According to LDA, monoclinic Ag3CuNi2Sn2 in #6 (+2% uniaxial strain along [001]) (remark: doubtful: the average over energy may be far from the value at the Fermi level itself, and can even change the other way) has an electronic density of states near the Fermi level (within about 0.2 eV) of 0.460 states/eV per atom.
According to WC, LiSc2Ga2 in P4/mbm (-1.2% biaxial strain in the (100) plane) has an electronic density of states near the Fermi level (within about 0.2 eV) of 0.762 states/eV per atom.
At the PBE level, tetragonal TaCuAl2 in #139 (on the lattice of TaTiAl2) shows an electronic density of states near the Fermi level (within about 0.2 eV) of 1.218 states/eV per atom and an average electron speed at the Fermi level of 2.609 10⁵ m/s.
At the LDA (VWN) level, rhombohedral Li2Si in #166 (-3% uniaxial strain along [0001]) shows an electronic density of states near the Fermi level (within about 0.2 eV) of 0.196 states/eV per atom.
According to PBEsol, orthorhombic PtPdSi2 in #26 (+3.6% biaxial strain in the (010) plane) has an electronic density of states near the Fermi level (within about 0.2 eV) of 0.255 states/eV per atom.
According to PBEsol, monoclinic IrPdNi2Si4 in #6 has an electronic density of states near the Fermi level (within about 0.2 eV) of 0.246 states/eV per atom.
At the PBE+D3(BJ) level, trigonal AlBP2 in #164 shows an electronic density of states near the Fermi level (within about 0.2 eV) of 0.298 states/eV per atom.
At the PBEsol level, orthorhombic NiGe in Pnma (+1.5% shear strain between [001] and [100]) shows an electronic density of states near the Fermi level (within about 0.2 eV) of 0.300 states/eV per atom, a strain energy Es of 1.107 meV/atom and a σ_shear of 1.771 GPa.
At the PBEsol level, monoclinic HfZrTa2Si4 in #6 shows an electronic density of states near the Fermi level (within about 0.2 eV) of 0.401 states/eV per atom.
According to PBE, trigonal TaNbN2 in #164 has an electronic density of states near the Fermi level (within about 0.2 eV) of 0.203 states/eV per atom.
At the LDA+SOC level, a 2D sheet of TaMoSeTe3 (+0.5% uniaxial strain in its plane, at right angles to a shortest lattice vector) shows an electronic density of states near the Fermi level (within about 0.2 eV) of 0.722 states/eV per atom.
According to PBE, rhombohedral CuNiTi2O6 in #146 has an electronic density of states near the Fermi level (within about 0.2 eV) of 0.419 states/eV per atom, a spin polarization near the Fermi level of -95.18 % and a largest local magnetic moment (spin contribution) of 1.567 μ_B.